We ran rev-vdW-DF2 on the band of the C-C stretch of CH3 bonded to C (mixed with the N-C stretch of CH2 bonded to C and N; the lower in wavenumber of 2 such; 2 modes per cell) at the reacting site after the step N-H* + Hf(NEtMe)4 → N-Hf(NEtMe)3* + HNEtMe on α-cristobalite SiO2(101) with a surface NH2 density of 4.9 nm⁻² (1.6 nm² cell) (remark: one of several forms of this termination; the product may have lower forms) and found that its mean internuclear distance r of the bonds taking part in the stretch is 1.535 Å.